DFT results

* CuAg2Au in P4mm: DFT-r2SCAN absorption of a small sphere in water (400 to 700 nm) 35 μm²/μm³, absorption of a small sphere in water (700 to 1350 nm) 0.72 μm²/μm³